{"formula": "orthorhombic neodymium chromite", "sg": "Pnma", "xc": "r2SCAN+U+rVV10", "electrons' least distance to the next band, among the states near their edge [eV]": 0.00, "electron mass in the lightest direction [mₑ]": 0.85, "electron mass in the heaviest direction [mₑ]": 1.35, "distance from the electrons' edge to the other spin's [eV]": 0.00, "electrons' distance to the next band at their edge [eV]": 0.04, "holes' least distance to the next band, among the states near their edge [eV]": 0.00}